Calculated properties

| crystal | space group | functional | result |
|---|---|---|---|
| LiErP₄O₁₂ | C2/c | r2SCAN meta-GGA | VB1–VB2 splitting 0.00 eV |
| C₁₂H₁₂Cl₄CuN₂ | P-1 | HSE06 hybrid DFT | max abs(m) in Cu atomic spheres 0.63 μ_B |
| NaLi₂CeBr₆ | R3 | r2SCAN+U shifted to the HSE06 gap | optical absorption edge at 1 μm⁻¹ (direct transitions only) 6.14 eV; calculated absorption onset energy minus bandgap 1.32 eV; optical absorption edge at 10 μm⁻¹ (direct transitions only) 6.40 eV; direct optical absorption coefficient α at λ = 589 nm 0.00 per μm; η_max of an ideal 0.5 μm thick solar cell (direct transitions only) 0.0 % |
| ordered Sc₃Ga₁.₅Al₀.₅ | P2₁/m | r2SCAN meta-GGA | Bader volume averaged over Sc sites 13.5 Å3; Bader volume averaged over Ga sites 29.0 Å3; Bader volume averaged over Al sites 31.7 Å3 |
| La₄In₃Sn | I4/mmm | r2SCAN meta-GGA | CIELAB lightness L* 81; redness (a*) 3; color parameter b* 1; chroma C* 3 |
| Y2W2Ge2C | C2/m | r2SCAN meta-GGA | Bader volume averaged over Y sites 15.1 Å3; Bader volume averaged over W sites 18.5 Å3; Bader volume averaged over Ge sites 22.4 Å3; Bader volume averaged over C sites 14.7 Å3 |
| IrPdPt₂ | P4/mmm | r2SCAN meta-GGA | mean atomic volume 14.9 Å^3/atom |
| LiSnBr₃ | Cmc2₁ | r2SCAN+rVV10 | ΔEf -1.15 eV/atom |
| LaScRuO₆ | P312 | r2SCAN meta-GGA | average on-site plus induced spin moment μs per Ru 1.98 μ_B |
| ordered Mg₁.₅Zn₁.₅Ga₄ | Immm | r2SCAN meta-GGA | density of states at the Fermi level 0.31 per eV per atom |
| C₄H₉N₉O₅ | P-1 | r2SCAN+rVV10 | elastic tensor component C24 0.7 GPa; elastic tensor component C25 0.9 GPa; elastic tensor component C26 2.1 GPa; elastic tensor component C34 10.5 GPa; elastic tensor component C35 5.9 GPa; elastic tensor component C36 8.8 GPa |
| Pb₂CoPuO₆ | C2/m | r2SCAN+U | electron effective mass 5.80 mₑ |
| Sc₆PdP₂Se₃ | C2/m | r2SCAN meta-GGA | calculated energy gap 0.00 eV |
| YCu₃Rh₄O₁₂ | Im-3 | r2SCAN meta-GGA | K/μ 2.85; longitudinal wave speed cL 6.96 km s⁻¹; transverse elastic wave velocity vt 3.40 km s⁻¹; mean sound velocity vm 3.82 km s⁻¹; Debye temperature θD 526 K; minimum lattice contribution to the thermal conductivity 1.6 W/(m K) |
| K2As2P | Fmmm | r2SCAN+rVV10 | Bader volume averaged over K sites 22.4 Å3; Bader volume averaged over As sites 34.9 Å3; Bader volume averaged over P sites 34.9 Å3 |
| Na₃AmF₈ | I4/mmm | r2SCAN meta-GGA | K/μ 2.09; longitudinal wave speed cL 4.07 km s⁻¹; transverse elastic wave velocity vt 2.20 km s⁻¹; mean sound velocity vm 2.46 km s⁻¹; Debye temperature θD 312 K; minimum lattice contribution to the thermal conductivity 0.86 W/(m K) |